We ran PET-MAD-S 1.6 (machine-learned potential) on monoclinic La4Pd4Zn3Sn [No. 6] and found that its transverse speed of sound in a polycrystal is 1.514 km/s and its elastic Debye temperature is 180.6 K.
When Mg3ZnCd6S2Te8 [P1] is calculated with PET-MAD-S 1.6 (machine-learned potential), the transverse speed of sound in a polycrystal is 1.725 km/s and the elastic Debye temperature is 182.3 K.
When Cd2Zn6SeSTe6 [Cm] is calculated with Stillinger-Weber (force field), the transverse speed of sound in a polycrystal is 2.062 km/s and the elastic Debye temperature is 226.6 K.
When monoclinic ordered BaAs2.5P0.5 [No. 8] is calculated with GGA-PBEsol, the transverse speed of sound in a polycrystal is 2.032 km/s and the elastic Debye temperature is 225.9 K.
When orthorhombic PdInPb [No. 46] is calculated with MACE-MPA-0 (machine-learned potential), the transverse speed of sound in a polycrystal is 1.374 km/s and the elastic Debye temperature is 162.9 K.
When triclinic Ge5SeS5 [No. 1] is calculated with PET-OMat-S (machine-learned potential), the transverse speed of sound in a polycrystal is 2.257 km/s and the elastic Debye temperature is 268.2 K.
We ran PET-OMat-S (machine-learned potential) on orthorhombic V4Co2Ni3 [No. 42] and found that its transverse speed of sound in a polycrystal is 2.869 km/s and its elastic Debye temperature is 423.7 K.
When MoWP2O8F2 [P-1] is calculated with PET-OMat-S (machine-learned potential), the transverse speed of sound in a polycrystal is 2.181 km/s and the elastic Debye temperature is 301.1 K.
We ran PET-MAD-S 1.6 (machine-learned potential) on Cu3Au5 [Amm2] and found that its transverse speed of sound in a polycrystal is 1.235 km/s and its elastic Debye temperature is 166.9 K.
When FrAsSe3 [P21] is calculated with GGA-PBEsol, the transverse speed of sound in a polycrystal is 1.100 km/s and the elastic Debye temperature is 113.4 K.
We ran EAM (force field) on tetragonal Ti8TaWCo6 [No. 139] and found that its transverse speed of sound in a polycrystal is 2.371 km/s and its elastic Debye temperature is 321.9 K.
We ran MACE-MPA-0 (machine-learned potential) on CsRbK2Lu4P4O2 [Amm2] and found that its transverse speed of sound in a polycrystal is 1.853 km/s and its elastic Debye temperature is 206.7 K.
We ran PET-OMat-S (machine-learned potential) on monoclinic KMgSbBr2Cl4 [No. 5] and found that its transverse speed of sound in a polycrystal is 1.399 km/s and its elastic Debye temperature is 146.3 K.
We ran MACE-MPA-0 (machine-learned potential) on monoclinic FeCoPt2Ni3 [No. 10] and found that its transverse speed of sound in a polycrystal is 2.620 km/s and its elastic Debye temperature is 372.6 K.
When hexagonal NiCo2Ge2 [No. 187] is calculated with GGA-PBEsol (remark: not the ground state), the transverse speed of sound in a polycrystal is 2.849 km/s and the elastic Debye temperature is 409.5 K.
We ran r²SCAN on monoclinic AgSbO2 [No. 11] and found that its transverse speed of sound in a polycrystal is 1.764 km/s and its elastic Debye temperature is 225.4 K.
When orthorhombic Ta2Mo4RuIr [No. 47] is calculated with GGA-PBEsol, the transverse speed of sound in a polycrystal is 2.884 km/s and the elastic Debye temperature is 385.1 K.
When monoclinic Ag2SiSe3 [No. 14] is calculated with GGA-PBEsol, the transverse speed of sound in a polycrystal is 1.585 km/s and the elastic Debye temperature is 185.4 K.
We ran PET-OMat-S (machine-learned potential) on Y2Ni8InSnAl4 [C2/m] and found that its transverse speed of sound in a polycrystal is 2.372 km/s and its elastic Debye temperature is 315.5 K.
When monoclinic AgRh3Ni3Pt2 [No. 8] is calculated with PET-OMat-S (machine-learned potential), the transverse speed of sound in a polycrystal is 2.348 km/s and the elastic Debye temperature is 326.3 K.
When orthorhombic ordered LaSe1.5S0.5 [No. 44] is calculated with MACE-MPA-0+D3(BJ) (machine-learned potential), the transverse speed of sound in a polycrystal is 1.992 km/s and the elastic Debye temperature is 219.3 K.
We ran BEEF-vdW on monoclinic Ti3Fe5RuSi2Ge [No. 8] and found that its transverse speed of sound in a polycrystal is 4.269 km/s and its elastic Debye temperature is 614.4 K.
When monoclinic GaAl3As2Sb2 [No. 6] is calculated with r²SCAN, the transverse speed of sound in a polycrystal is 2.981 km/s and the elastic Debye temperature is 333.0 K.
When orthorhombic CoCuAl12 [No. 65] is calculated with PET-OMat-S (machine-learned potential), the transverse speed of sound in a polycrystal is 2.718 km/s and the elastic Debye temperature is 367.8 K.